At the rev-vdW-DF2 level, Si3H8* → SiH3SiH2SiH2* + H* on I-precovered, Si-terminated Mo3Si(110) (5.9 I/nm²) (surface cell area 1.35 nm²) (remark: this method missed its lab check on clean surfaces' barriers; the barrier may be far too high, as the top wasn't joined to the reactant; getting through the layer probably has a higher barrier; no saddle, as the path falls straight to the products) shows an E_max(proposed path) − E(separately adsorbed products) of 0.49 eV and an Ea,app along the proposed path (gas-phase reactant as reference) of 0.50 eV.

At the r2SCAN+rVV10//rev-vdW-DF2 level, HBr* decomposition to Br* + H* on Si-terminated HfSi(210) (axis convention b < c < a) (remark: the same calculation in rev-vdW-DF2 missed its lab check; the saddle is mainly another motion than the bond's breaking) shows an Ea from the adsorbed reactant of 0.02 eV and an apparent activation energy relative to the gas-phase reactant of -0.63 eV.

At the HSE06 ΔSCF level, an O atom (bonded to 1 H at 0.98 Å and 2 Hf at 2.11 to 2.18 Å; bonded to the added H; 5.2 Å into the amorphous HfO2 from the interface) at interstitial H (charge +1; 5.7 Å into the amorphous HfO2 from the interface) in a stack of amorphous HfO2 on amorphous InGa3Zn2O8 (remark: atoms' shifts narrowly missed their lab check; one small model of the interface; includes a wider rearrangement of the stack) shows an EB(O 1s, with defect) − EB(O 1s, same atom without defect) of 1.72 eV.

At the HSE06 + one-dimensional multiphonon theory level, a defect pair of the vacancy and a substitutional boron atom in diamond-cubic Ge [Fd-3m, cubic] (net magnetization 0 μB (q = -1), 1 μB (q = -2)) (remark: the spin is unsure; the pair isn't bound at some charges; depends on the cell's size; from an extrapolated curve; other routes probably dominate; such values missed their lab check badly, and real capture can be far faster) shows a direct MPE electron capture cross section at 300 K (initial charge -1) of 1.3e-18 cm², a direct MPE electron capture cross section at 150 K (initial charge -1) of 5.1e-21 cm², a direct MPE electron capture cross section at 450 K (initial charge -1) of 1.2e-17 cm², a direct multiphonon rate coefficient for electron capture at T = 300 K into the defect with initial charge q = -1 of 3.2e-11 cm³/s and an Eσ for electron capture near 300 K, initial charge state q = -1 of 0.17 eV.

According to r²SCAN, a Ga atom (bonded to 5 O; 3.46 Å from the defect) at an O vacancy (charge +2; the missing O was bonded to 3 Ga; nearest metals Ga at 1.4 Å, Ga at 2.2 Å, Ga at 2.4 Å, Ga at 3.4 Å and Ga at 3.5 Å) in amorphous In-Ga mixed oxide with a molar In-to-Ga ratio of 1:5 (remark: such values missed their lab check; a learned potential made the glass; the structure isn't a minimum in HSE06; includes a lasting rearrangement of the glass) has a nuclear quadrupole coupling constant C_Q of ⁷¹Ga of 21.3 MHz and an EFG tensor asymmetry of 0.22.

At the HSE06 level, a defect pair of substitutional nitrogen on the oxygen site and substitutional calcium on the zirconium site in monoclinic ZrO2 [P21/c, monoclinic] (charge-state-specific ground-state geometry) (remark: the supercell may bias an open shell's anisotropy; not checked against measurements) shows a lowest principal elastic dipole moment at charge +1 and EF = Ev (positive sign: defect expands the lattice) of 9.6 eV, an intermediate principal value of the elastic dipole tensor (positive = expansive) for charge state +1, Fermi level at the VBM of 12.4 eV and a largest principal elastic dipole component, q = +1, Fermi level referenced to and set at the VBM (positive sign for lattice dilation) of 17.8 eV.

At the HSE06 on r2SCAN geometries level, a Zn atom (neighbours O at 1.93, 1.99, 1.99 and 2.06 Å; nearest metal Zn at 2.92 Å; 2.44 Å from the defect) at interstitial H (charge +1; as a hydroxyl; nearest metals Zn at 2.4 Å, Zn at 2.6 Å, In at 2.7 Å, In at 2.9 Å and In at 2.9 Å) in amorphous In-Zn mixed oxide with a molar In-to-Zn ratio of 2:1 (remark: such values missed their lab check; a learned potential made the glass; the sign means little, as η is near 1) shows a QCC C_Q for Zn-67 of -24.7 MHz and an EFG tensor asymmetry of 0.93.

According to r2SCAN on HSE06 geometries, substitutional tantalum on the titanium site in rutile TiO2 [P42/mnm, tetragonal] (0 charge state, S = 1/2, near-C2v symmetry) (remark: the defect's images may have set the spin's place) has a sum of O atomic spin populations of 0.01 electrons, a sum of Ta atomic spin populations of 0.00 electrons and a sum of Ti atomic spin populations of 0.99 electrons.

According to r2SCAN+rVV10, the etch step F2(g) → F (on a further Si and a further Si) + F (on the site's neighbour Si), with the surface's Si-Si parted (the first reaction of F2 near the Si-Si back bond of (*Si)2(*SiH)SiH; biaxially strained by -2%) on H-Si(100) surface (2×1, 1 H on each dimer atom) (1.14 nm² surface cell) (remark: not checked against measurements) has an energy of reaction (infinitely separated reactants to product) of -5.46 eV.

At the rev-vdW-DF2 level, the band of the bend of CH bonded to two C and Ru (mixed with the bend of CH bonded to two C; skeletal bend at CH bonded to two C and Ru; the 5th highest in wavenumber of 6 such; 2 modes per cell) at the reacting site before the step C5H5* + H* → CpH (earlier: CpH dissociates at a bond to H) on bare Ru(0001) surface (cell area 1.0 nm²) (remark: not checked against measurements) shows a surface-normal component of the infrared intensity per cell of 7.7 km/mol.

According to GGA-PBEsol, the band of the antisymmetric Mo-N stretch of N bonded to two C and Mo (mixed with the symmetric N-C stretch of CH3 bonded to N; rock of CH3 bonded to N; one mode per cell) at the reacting site after the step O-Mo(NMe2)3* → O-MoH(NMe2)2* + MeN=CH2 (earlier: Mo(NMe2)4 binds at O-H and loses NMe2 as HNMe2) on low-cristobalite SiO2(101) (single-silanol coverage: 4.9 nm⁻²) (cell area 1.6 nm²) (remark: the product may have lower forms) has an avg. bond length (stretching bonds) of 1.897 Å.

According to one-shot HSE06 on r2SCAN+rVV10 orbitals and geometries, an isolated slab of 6 cation layers cut parallel to the (100) plane of β-Ga2O3 (space group C2/m) (indexed on a 12.2 × 3.0 × 5.8 Å cell, 2×1 cell, bare, doped with 1 Sn for Ga and 1 N for O per 35 Å² cell, dopants in the middle layers) (remark: not checked against measurements) has a solution energy (taking up rutile SnO2 and NH3 and giving off β-Ga2O3 and H2O) of 1.624 eV per Sn.

According to binary-encounter-Bethe (BEB) theory on G0W0 levels//ωB97X-D3(BJ), gaseous PH3 (name: phosphine) (remark: not checked against measurements) has a total electron ionization cross section at 100 eV of 4.65 Å², a total electron ionization cross section at 200 eV of 3.42 Å², a total electron ionization cross section at 500 eV of 1.89 Å² and a total electron ionization cross section at 1000 eV of 1.12 Å².

At the r2SCAN on r2SCAN+rVV10 geometries level, a surface Al atom (bonded to 6 Al, and to Cl of the adsorbate; 0.3 Å above the adsorbate-free surface's top heavy atom) beside the adsorbed product of the step BCl3 → BCl2* + Cl* on bare Al(111) (coverage 0.91 per nm²) (remark: the product may have lower forms) shows a Bader charge on Al in the ground state of 0.83 e and a Bader charge of Al with the core hole (hole charge included) of -0.43 e.

According to PBEsol on HSE06 geometries, an As dangling bond (backed by two Ga) with added Cl (charge 0; 0.5 Å into the GaAs from the interface; nearest its centre are As at 1.5 Å, Cl at 1.5 Å and Ga at 2.4 Å) in a stack of As-terminated GaAs(001)/Al2O3 heterostructure (remark: atoms' shifts narrowly missed their lab check; one small model of the interface; the passivant doesn't stay bonded at the defect; the defect has rebonded away from its first site) has a defect-induced O 1s core-level binding energy shift (initial-state approximation, single atom at 3.5 Å from the defect centre, lower-valued of 2 groups there) of -0.58 eV, a defect-induced chemical shift of the oxygen 1s binding energy (initial state, one atom, higher-valued of 2 environments at 3.5 Å from the defect centre) of -0.02 eV, a defect-induced Al 2p BE shift in the initial-state approximation (one atom, 3.5 Å from the defect center) of -0.05 eV, a defect-induced As 3d BE shift in the initial-state approximation (one atom, 3.6 Å from the defect center) of 0.00 eV, a defect-induced As 3d BE shift in the initial-state approximation (one atom, 3.8 Å from the defect center) of 0.06 eV and a defect-induced As 3d BE shift in the initial-state approximation (one atom, 4.0 Å from the defect center) of 1.00 eV.

According to vdW-DF2, CH4 adsorbed on the clean IrO2(110) surface (intact molecule, surface coverage 0.83 nm^-2) (remark: the same calculation in r2SCAN+rVV10 missed its lab check; the thin slab distorts) has an energy of adsorption, negative when adsorption is favorable of -0.43 eV.

According to ωB97M-V/SMD//B3LYP-D4 with 12 explicit outer waters, aqueous [TeF3(OH)(H2O)] (square pyramidal, singlet) has an intrinsic atomic orbital charge summed over the explicit outer waters of 0.20 e.

According to RPBE, Re_2 cluster on clean NiSi(010), Miller index in the Pnma setting (b = shortest axis) (lowest-energy configuration found, surface reaction allowed) (remark: the same calculation in r2SCAN+rVV10 missed its lab check; may include a change of the surface itself; it reacts with the surface, and a lower structure may well be missing; the thin slab distorts; the surface is metastable, as it has a lower form) has an energy gain per atom on clustering of isolated adatoms (positive if clustering is favourable) of 0.15 eV, an E_f/atom, referenced to the bulk metal of 0.72 eV and a mean adsorption energy per atom relative to free atoms (positive = exothermic) of 6.32 eV.

At the transition-state theory on RPBE//r2SCAN+rVV10 level, the etch step (*N)SiF3 + Cl(g) → *N• + SiClF3(g) (Cl• breaking the last Si-N back bond, from the Si side; once the site has reacted with 2 HF) on β-Si3N4(0001) facet functionalized with F at 6.0/nm² and NH at 6.0/nm² (1.50 nm² surface cell) (remark: r2SCAN+rVV10 missed its lab check on barriers; semilocal DFT tends to lower or remove radicals' barriers) shows a log10 of the rate constant (s⁻¹) from the adsorbed state at 25 °C of 6.9 and a log10 of the rate constant (s⁻¹) from the adsorbed state at 250 °C of 9.2.

At the RPBE at r2SCAN's lattice level, a defect pair of hydrogen in an interstitial position and substitutional silicon on the lanthanum site in hexagonal La2O3 (defect charge +2, near-Cs geometry, strictly C1) (remark: may depend on the cell's size and k-points) shows a H-O bond distance at the defect site of 0.981 Å, a H···O distance from the defect H atom to the nearest acceptor it points toward of 2.076 Å and an average distance between the defect Si atom and 4 neighboring O atoms of 1.667 Å.

According to optB88-vdW//rev-vdW-DF2, the reaction Ir(MeCp)(chd)* → Ir(chd)* + (MeCp)* on Ir(111) precovered with 5.6 CO per nm² (1.61 nm² cell, chd: 1,3-cyclohexadiene) (remark: the same calculation in rev-vdW-DF2 missed its lab check on clean surfaces' barriers; any barrier to entering the layer is left out; DFT didn't follow the whole path) has an apparent activation energy relative to the gas-phase reactant of -0.41 eV.

According to r2SCAN on HSE06 geometries, a defect pair of a substitutional oxygen atom and a substitutional oxygen atom in C [Fd-3m, cubic] (charge -1, spin 1/2, about Cs symmetry, nucleus: C with 3 C at 1.48 to 1.49 Å, with the most spin) has a spin-up minus spin-down electron count in the atom's Voronoi cell of 0.611 electrons.

According to RPBE//rev-vdW-DF2, scission of surface-bound Al(CH3)F into surface-bound AlF and CH3 on the Al/Ru termination of RuAl(110) (remark: this method puts whole depositions too far uphill) has a ΔE of reaction with adsorbates at infinite separation of -0.10 eV.

At the HSE06 level, a defect pair of substitutional lithium on the gallium site and substitutional iron on the gallium site in wurtzite GaN (charge -2, spin 5/2, about Cs symmetry, nucleus: Ga with 4 N at 1.88 to 1.99 Å, 3.14 Å from the atom with the most spin, mean of 2 alike) (remark: the isotropic part lacks core polarization) shows an A_iso(⁶⁹Ga) of 15.8 MHz and a Ga-69 dipolar hyperfine constant A_dip (A∥ = A_iso + 2A_dip) of 1.43 MHz.